* amorphous SiO₂ with 4.1 OH per 100 Å² of surface, reaction O-H* + HfCp(NMe2)3 → O-Hf(C5H5)(NMe2)2* + HNMe2 (HfCp(NMe2)3 = (cyclopentadienyl)tris(dimethylamido)hafnium) at a full inhibitor layer of trimethoxy(phenyl)silane (bound by SiPh(OMe)3 + H* → SiC8H11O2* + CH4O; 2.1 per nm²), less one molecule per cell,, surface cell area 1.45 nm², p = 10 Pa: transition-state theory on r2SCAN+rVV10 (remark: not checked against measurements; one patch of a glass that a learned potential made; the reference layer relaxed to a lower form; the slab has a lower form; with estimated vibrations) Arrhenius activation energy referenced to the adsorbed state at 250 °C 0.19 eV, log10 A (s⁻¹), reaction from the adsorbed state, 250 °C 12.0, log10 k_fwd (k_fwd in s⁻¹, adsorbed reactant) at 250 °C 10.2, lg(k_rev/s⁻¹), T = 250 °C 7.5, decadic logarithm of the reaction probability per incident molecule at 250 °C -0.1